Calculated properties

* MgGeTe2 (R-3m, no. 166): r²SCAN+rVV10 formation energy per atom -0.47 eV per atom
* LiCa2Tl (Fm-3m, no. 225): DFT (r2SCAN) atomic volume 28.4 A^3/atom
* Hg3In2Se6 (Cm): r²SCAN with spin-orbit coupling single-axis share of the spin texture at the conduction band minimum in r²SCAN 75 %, r²SCAN spin-splitting energy ΔE at the CBM 0.000 meV, single-axis spin fraction at the valence band edge in r²SCAN 98 %, VB-edge spin splitting Δ_v from r2SCAN 2 meV, Rashba coupling strength α_R at the bottom of the conduction band in r2SCAN 0.11 eV Å
* La17Sc15O48 (P-1, no. 2): DFT (r2SCAN) (remark: without LO-TO splitting) top zone-centre optical mode 666 cm-1
* CuHg (Pnma, no. 62): DFT (r2SCAN) net magnetic moment μ 0.00 μ_B/atom
* layered LiCrO2: derived from harmonic phonons (r²SCAN+U, with PBE+U's Born charges) harmonic C_V per unit volume at 298 K from r2SCAN with a Hubbard U correction 3.46 MJ/(m³·K)
* rock-salt SrTe (Fm-3m): DFT (r2SCAN) ε_∞ 5.31, lowest optical phonon frequency at Γ 117 cm-1, highest vibrational frequency 164 cm-1
* Ca2AlNbO6 (R-3, no. 148): DFT (r2SCAN) net magnetic moment μ 0.00 μ_B/atom